Calculated properties

At the DFT-r2SCAN level, an O atom (bonded to 1 Ga and 2 Zn at 1.81 to 2.03 Å) in non-crystalline Ga-Zn oxide of metal composition Ga:Zn = 2:1 (quenched, defect-free, sample ID 6) (remark: such values missed their lab check; a learned potential made the glass) shows a C_Q(¹⁷O) of 4.00 MHz and an EFG tensor asymmetry of 0.73.
According to HSE06 on r²SCAN geometries, an O atom (bonded to 2 In and 1 Ga; 2.83 Å from the defect) at an O vacancy holding one H (charge +1; as H on metal; the missing O was bonded to 1 In and 2 Ga; nearest metals Ga at 1.8 Å, Ga at 2.2 Å, In at 3.3 Å, In at 3.4 Å and Ga at 3.5 Å) in amorphous In-Ga-Zn oxide (In:Ga:Zn = 1:2:1) (remark: such values missed their lab check; a learned potential made the glass) has a C_Q(¹⁷O) of 6.16 MHz.
According to DFT-r2SCAN, an O atom (bonded to 2 In and 1 Zn; to 2 In and 2 Zn without the defect; 1.66 Å from the defect) at an O vacancy (charge +2; the missing O was bonded to 3 In and 1 Zn; nearest metals In at 2.2 Å, Zn at 2.4 Å, In at 2.4 Å, In at 2.5 Å and Zn at 2.8 Å) in amorphous indium gallium zinc oxide with an atomic ratio of In:Ga:Zn = 2:1:3 (remark: such values missed their lab check; a learned potential made the glass) has a C_Q(¹⁷O) of 5.26 MHz and an EFG tensor asymmetry of 0.48.
According to DFT-r2SCAN, an O atom (bonded to 3 In and 1 Zn; 2.68 Å from the defect) at an O vacancy (charge +2; the missing O was bonded to 4 In; nearest metals In at 2.1 Å, In at 2.3 Å, In at 2.5 Å, In at 2.6 Å and In at 3.3 Å) in non-crystalline In-Zn oxide of metal composition In:Zn = 2:1 (remark: such values missed their lab check; a learned potential made the glass) has a C_Q(¹⁷O) of 4.76 MHz and an EFG tensor asymmetry of 0.30.
At the LAK on r²SCAN geometries level, an O atom (bonded to 2 In and 1 Ga; 3.34 Å from the defect) at an O vacancy (charge +2; the missing O was bonded to 1 In and 2 Ga; nearest metals Ga at 1.7 Å, Ga at 2.2 Å, In at 2.3 Å, Zn at 3.1 Å and In at 3.3 Å) in amorphous In-Ga-Zn oxide (In:Ga:Zn = 2:1:1) (remark: such values missed their lab check; a learned potential made the glass; includes a lasting rearrangement of the glass) shows a C_Q(¹⁷O) of 4.91 MHz.
At the LAK on r²SCAN geometries level, an O atom (neighbours Ga at 1.83 Å (which has 4 O), Ga at 1.84 Å (4 O), In at 2.18 Å (2 O); 3.45 Å from the defect) at an O vacancy holding one H (charge -1; as H on metal; the missing O was bonded to 2 In and 1 Ga; nearest metals Ga at 1.6 Å, In at 2.4 Å, In at 2.5 Å, Ga at 3.2 Å and Ga at 3.4 Å) in non-crystalline In-Ga oxide of metal composition In:Ga = 1:2 (remark: such values missed their lab check; a learned potential made the glass; metals trap two of the electrons, and in HSE06 such forms are almost never as stable as charge +1; includes a lasting rearrangement of the glass) shows a C_Q(¹⁷O) of 5.16 MHz and an EFG tensor asymmetry of 0.51.
At the DFT-r2SCAN level, an O atom (bonded to 1 Ga and 2 Zn; 2.51 Å from the defect) at an O vacancy holding two H (charge 0; as two H on metals; the missing O was bonded to 2 Ga and 1 Zn; nearest metals Ga at 1.8 Å, Ga at 1.9 Å, Zn at 2.5 Å, Ga at 2.6 Å and Zn at 3.2 Å) in amorphous indium gallium zinc oxide with an atomic ratio of In:Ga:Zn = 1:3:6 (remark: such values missed their lab check; a learned potential made the glass) shows a C_Q(¹⁷O) of 4.13 MHz and an EFG tensor asymmetry of 0.71.
According to DFT-r2SCAN, an O atom (bonded to 3 In and 1 Ga at 1.86 to 2.50 Å) in non-crystalline In-Ga oxide of metal composition In:Ga = 3:1 (quenched, defect-free, sample ID 7) (remark: such values missed their lab check; a learned potential made the glass; the sign means little, as η is near 1) has a C_Q(¹⁷O) of -3.12 MHz and an EFG tensor asymmetry of 0.91.
At the LAK on r²SCAN geometries level, an O atom (bonded to 1 In, 1 Ga and 2 Zn; 3.21 Å from the defect) at an O vacancy holding one H (charge +1; as H on metal; the missing O was bonded to 2 In and 1 Ga; nearest metals In at 2.0 Å, Ga at 2.0 Å, In at 2.1 Å, Ga at 3.2 Å and Zn at 3.6 Å) in amorphous indium gallium zinc oxide with an atomic ratio of In:Ga:Zn = 2:1:2 (remark: such values missed their lab check; a learned potential made the glass; includes a lasting rearrangement of the glass) shows a C_Q(¹⁷O) of 2.30 MHz.
At the HSE06 on r²SCAN geometries level, an O atom (bonded to 3 Ga; 3.12 Å from the defect) at an O vacancy (charge +2; the missing O was bonded to 3 Ga; nearest metals Ga at 2.2 Å, Ga at 2.3 Å, Ga at 2.4 Å, Ga at 2.9 Å and Ga at 3.3 Å) in non-crystalline Ga-Zn oxide of metal composition Ga:Zn = 5:1 (remark: such values missed their lab check; a learned potential made the glass) shows a C_Q(¹⁷O) of 5.57 MHz.
At the DFT-r2SCAN level, an O atom (bonded to 4 In; 2.41 Å from the defect) at an O vacancy with one H 3.4 Å away (charge -1; as H on metal; the missing O was bonded to 2 In, 1 Ga and 1 Zn; the metals nearest to the vacant site are In at 1.9 Å, In at 1.9 Å, In at 2.5 Å, Zn at 2.5 Å and Ga at 3.3 Å) in amorphous indium gallium zinc oxide with an atomic ratio of In:Ga:Zn = 3:1:1 (remark: such values missed their lab check; a learned potential made the glass; metals trap two of the electrons, and in HSE06 such forms are almost never as stable as charge +1) shows a C_Q(¹⁷O) of 1.60 MHz and an EFG tensor asymmetry of 0.69.
According to HSE06 on r²SCAN geometries, an O atom (of a hydroxyl; neighbours In at 2.24 Å (which has 5 O), In at 2.33 Å (6 O), In at 2.34 Å (6 O); H at 0.971 Å; 0.97 Å from the defect) at interstitial H (charge -1; as a hydroxyl; nearest metals In at 2.5 Å, In at 2.6 Å, In at 2.6 Å, In at 2.7 Å and In at 3.0 Å) in non-crystalline In$_2$O$_3$ (remark: such values missed their lab check; a learned potential made the glass; it may ionize in a larger cell; metals trap two of the electrons, and in HSE06 such forms are almost never as stable as charge +1; includes a lasting rearrangement of the glass) has a C_Q(¹⁷O) of -5.24 MHz and an EFG tensor asymmetry of 0.32.